Simulation summary

1. Hf₆ScN₈ (space group Fm3̄m): Ziman's formula (on r²SCAN's electron-phonon coupling, with PBEsol's spin-orbit correction) temperature coefficient of the phonon-limited resistivity at room temperature (r2SCAN, with any spin-orbit correction) 0.448 % per K
2. Ag₂Pd (space group C2/m): r²SCAN total magnetic moment per atom 0.00 μB per atom